monoclinic AlNbO4(010) slab, terminated by AlNbO4 over AlNbO4, from the bulk band edges; r2SCAN; electron affinity χ: 4.9 eV
natisite-type Na2TiGeO5(100) slab, terminated by half a layer of Na over O; r2SCAN; outward relaxation of surface Na atoms relative to the slab center: -0.08 angstrom
AlB2-type TaB2(10-11) slab, terminated by B over Ta; r2SCAN; γ_surf: 1.5 J/m²
Y2FeGa8 [P4/mmm], (101) surface, ending in Ga over Y; r2SCAN; E_vac − EF: 3.6 eV